Within a mean-field microkinetic model on RPBE//rev-vdW-DF2 (worse than guessing on published processes), a thermal ALD recipe for IrSi (pulse order: Ir(CH2CHCH2)(CO)3, SiH3CH3) on IrSi(011) with Si surface termination (b < a < c cell) (doses: 10 Pa for 2 s then 100 Pa for 10 s, with 5 s purges) (remark: this model missed its lab check; growth from the precursor alone may be false; the model has no sink for the precursor's carbon, so any that stays limits growth; unlimited, CVD-like growth from an endless supply of gas, off the film's composition, with solid C favoured) is found to have a net Ir growth per cycle (400 °C) of 350 atoms/nm² and a net Si growth per cycle (400 °C) of 210 atoms/nm².
thermal ALD of Ir on Ir(111) from Ir(Me-amd)(CO)2, then CH3CH2OH (doses: 10 Pa for 2 s then 100 Pa for 10 s, with 5 s purges, Me-amd: N,N'-dimethylacetamidinate) was studied in a mean-field microkinetic model on r2SCAN+rVV10//rev-vdW-DF2 (worse than guessing on published processes) (remark: this model missed its lab check; the model has no sink for the precursor's carbon, so any that stays limits growth; unlimited, CVD-like growth from an endless supply of gas, with solid C favoured), where its net Ir growth per cycle (300 °C) equals 1.4 atoms/nm² and its net Ir growth per cycle (400 °C) equals 28 atoms/nm².